Simulation summary

1. CaCrCl₆ (R3̄): r2SCAN+rVV10 density of states within about 0.2 eV of the Fermi energy 0.521 states/eV per atom, degree of spin polarisation around E_F 98.74 %, maximum atom-resolved spin moment 2.414 Bohr magnetons
2. CuPdN₂ (I4̄2d): DFT (PBEsol) ΔE_f 0.89 eV atom⁻¹
3. Mg₄Zn₃O₇ (R3̄m), 8 GPa: MACE-MPA-0 (machine-learned potential) volume per atom 9.5 Å³ per atom
4. Ti₃Si₅C₈ (P3m1): HSE06 hybrid DFT calculated E_g (direct) 1.427 eV
5. Pd₆In (R3̄): mBEEF density of states within about 0.2 eV of the Fermi energy 0.838 states/eV per atom
6. Y2W (I4/mmm), at 4 GPa: TM density of states within about 0.2 eV of the Fermi energy 1.379 states/eV per atom, average Fermi velocity 3.519 10⁵ m/s
7. La4Pt2Pd2As3P (C2), -1% biaxial strain in the (001) plane: DFT (PBEsol) (remark: doubtful) strain energy E_s 3.916 meV/atom
8. FeCuSn (Cmcm): HSEsol density of states within about 0.4 eV of the Fermi energy 0.245 states/eV per atom, maximum atom-resolved spin moment 2.879 Bohr magnetons